## c-Si, In(Si)-Pt(Si) complex, charge 0, spin 1/2, about Cs symmetry, nucleus: Pt with 3 Si at 2.32 to 2.34 Å and 1 In at 2.63 Å, part of the defect, 2.34 Å from the atom with the most spin
DD-PBE0 on HSE06 geometries results
net spin within the atom's Voronoi cell: 0.174 electrons

## amorphous InGaZnO4 generated with a cooling rate of 3 K/ps, Zn atom (with a share of the trapped electrons; neighbours O at 2.00, 2.05 and 2.08 Å; nearest metal Ga at 2.42 Å; 2.46 Å from the defect) at interstitial H (charge -1; as a hydroxyl; nearest metals Zn at 2.5 Å, In at 2.6 Å, In at 2.7 Å, In at 2.7 Å and In at 2.7 Å)
LAK ΔSCF on r2SCAN geometries results
remark: not checked against measurements; a learned potential made the glass; metals trap two of the electrons, and in HSE06 such forms are almost never as stable as charge +1; includes a lasting rearrangement of the glass; without the cell's charged background, about 0.2 eV higher per unit of positive charge
Zn 2p chemical shift in binding energy, referenced to the average of all Zn sites in the defect-free film: -0.25 eV

## monoclinic HfO2(-111), hydroxylated with 2.3 nm⁻² terminal OH, 2.3 nm⁻² bridging OH and 2.3 nm⁻² H2O, reaction O-H* + AlMe2(OiPr) → O-AlMe(OiPr)* + CH4 (first ligand exchange), 1.31 nm² simulation cell
HSE06-D3(BJ)//r2SCAN+rVV10 results
remark: not checked against measurements
reaction energy from separated reactants to separated products: -4.01 eV
ΔE_rxn from the separated reactants to the separated products, at the most favourable site found: -4.03 eV
energy of reaction from isolated reactants to adsorbed products, before any product desorbs: -4.29 eV
desorption energy E_des (gaseous product): 0.27 eV

## Rh (Fm-3m, no. 225), step edge parallel to [001] between (110) terraces, no reconstruction, monolayer-high
LDA on rescaled PBEsol geometries results
remark: the same calculation in r2SCAN+rVV10 missed its lab check; not converged with the slab's thickness or the k-mesh; sensitive to numerical error, as the lowest step costs so little
ratio of this step's formation energy per unit length to that of the step along [1-10]: 304.81

## one N atom on free-standing monolayer h-BN with a single B vacancy whose 3 rim atoms are replaced by O
r2SCAN+rVV10 results
remark: r2SCAN+rVV10 missed the one such barrier measured; a trap on the path costs more to leave; the highest hop lies on one face, not in the crossing; the atom probably desorbs more easily than it passes; the top is a crossing of two spin states, not a saddle; changing places with one of the sheet's atoms may be far easier
ΔE‡ for passage through the sheet (from the landing site): 0.97 eV

## product complex of the gas-phase protolysis Rh(MeCp)(chd) + CH3SH → Rh(CH3S)(chd) + MeCpH, singlet; MeCpH: 1-methylcyclopentadiene, chd: 1,3-cyclohexadiene
PBE0-D3(BJ)//ωB97X-D3(BJ) results
remark: not checked against measurements
ΔH_298 with respect to the isolated reactants: 18.3 kJ mol⁻¹

## wurtzite AlN (P6_3mc, no. 186), S(N)-Zr(Al) complex, charge -1, spin 1/2, about C1 symmetry, nucleus: S with 3 Al at 2.18 to 2.19 Å and 1 Zr at 2.42 Å, part of the defect, 2.42 Å from the atom with the most spin
PBEsol on HSE06 geometries results
remark: the ground state is unsure; the isotropic part lacks core polarization
³³S hfcc a_iso: -8.33 MHz
anisotropic ³³S hyperfine parameter b (A∥ = a + 2b): -0.29 MHz

## reaction SiHCl3* → SiHCl2* + Cl* on Si-terminated PtSi(011) (axes b < a < c) precovered with 6.3 Cl per nm², periodic surface cell of 1.58 square nanometres
harmonic transition-state theory on r2SCAN+rVV10//rev-vdW-DF2 results
remark: the same calculation in rev-vdW-DF2 missed its lab check on clean surfaces' barriers; the layer rearranges into a higher form than its reference, and a lower one may exist; the barrier may be too high, as the path starts above the reactants' lowest state; the surface itself rearranges
log10 k_b (s⁻¹ per site, unit coverages) at 300 °C: -1.0

## reaction [TiO(OH)4]²⁻ + C9H7NO ⇌ [TiO(C9H6NO)(OH)3]²⁻ + H2O in aqueous solution, ligand, in any protonation state: 8-hydroxyquinolinate
r2SCAN-D4/SMD//B3LYP-D4 with 12 explicit outer waters results
remark: not checked against measurements, and ωB97M-V/SMD's mean absolute error on binding constants is 2.5 log units
decadic logarithm of K_eq at 25 °C: 7.9

## reaction Hf(CH3O)(MeCp)2(NH2)* → Hf(CH3O)(MeCp)2(NH)* + H* on Hf/N-terminated HfN(100)
rev-vdW-DF2 results
breaking N-H bond distance at the TS: 1.49 Å
transition-state imaginary-mode wavenumber with immobile slab atoms, sign dropped: 1141 cm-1
net Bader charge of the adsorbate at the transition state: -0.69 e
zero-point vibrational energy correction to the forward reaction barrier: -0.17 eV

## HfC (Fm-3m), dissolved Mg, rich limits set by the pure elements or spontaneous vacancies, ignoring other compounds
PBEsol on r2SCAN geometries results
remark: the same calculation in r2SCAN missed its lab check; this route is in doubt
Q (V_Hf mechanism, equilibrium, Hf-rich, from the most stable site): 11.68 eV
activation energy for Hf-vacancy-mediated diffusion at equilibrium under C-rich conditions, referenced to the most stable site: 10.46 eV

## Si dangling bond with three N back-bonds plus an added S atom near the interface between SiO2 and Si3N4, d_int = 6.8 Å (in a-Si3N4, from interface #1)
TASK results
remark: one site in one model; shallow levels aren't counted; a lower structure may be missing; the passivant also bonds to other atoms
stable defect charge at E_F − E_V = 0, with E_V that of a-Si3N4: 1 e
stable defect charge for the Fermi level at the bottom of the conduction band of amorphous Si3N4: -3 e

## solid Ti(C8H14NO2)2(OtBu)2 (C8H14NO2 has SMILES CC1(C)COC(C(C)(C)[O-])=N1), ordered P21/c representation of a disordered molecular crystal, 4-formula-unit primitive cell, hypothetically packed as in the analogous Zr compound
rev-vdW-DF2 results
remark: this method missed its lab check on differences between like compounds; this functional's sublimation energies depend on the pseudopotentials
electronic energy change on sublimation (no vibrational terms): 135.3 kJ mol⁻¹
subl. enthalpy (298 K, ΔE_static − 2RT approximation): 130.4 kJ mol⁻¹
rigid-molecule static sublimation energy (in-crystal molecular geometry): 140.0 kJ mol⁻¹
energy change on relaxing an isolated molecule from its crystal geometry: -4.7 kJ mol⁻¹

## 4H-SiC (P63mc), C on Si's site next to F on C's site, on the hexagonal site of Si and the quasi-cubic site of C, net spin 1 μB at charge 0 and 0 μB at charge -1
DD-r2SCAN results
remark: such values missed their lab check
relaxation energy in charge state 0, from the equilibrium geometry of charge state -1: 0.75 eV
S_HR in charge state 0, from the geometry of charge state -1: 12
effective vibrational energy ħΩ of the charge 0 state along the 0/-1 configuration coordinate: 60 meV
relaxation energy in charge state -1, from the equilibrium geometry of charge state 0: 0.42 eV
S_HR in charge state -1, from the geometry of charge state 0: 7.5
effective vibrational energy ħΩ of the charge -1 state along the 0/-1 configuration coordinate: 49 meV

## α-cristobalite SiO2(101) with a single-silanol density of 4.9 nm⁻², reaction O-BCl2* + N2H4 → O-BCl(NHNH2)* + HCl (co-reactant's ligand exchange; following O-H* + BCl3 → O-BCl2* + HCl; the grafted B is bonded to one O of the surface), computational cell spanning 1.63 nm^2
RPBE//r2SCAN+rVV10 results
remark: not checked against measurements
adsorption energy prior to reaction (negative values indicate binding): -1.04 eV
reaction energy from separated reactants to separated products: -0.31 eV
energy of the separated products relative to the separated reactants for the best site identified: -0.58 eV

## SiO2 on Si0.75Ge0.25(001) pseudomorphic to Si, Si dangling bond (backed by two Si and one Ge, a centre of the Pb family) near the interface, 0.9 Å into the Si0.75Ge0.25 from interface 1, total charge -1, reaction: Si-H → bare Si + H in a nearby bond
HISS results
remark: one path at one site in one model; the bonds that change differ from those named; the products have a lower arrangement; the same calculation in HSE06 missed its lab check
energy of the final state relative to the neutral passivated site alone and an electron at the conduction edge of Si0.75Ge0.25: 2.92 eV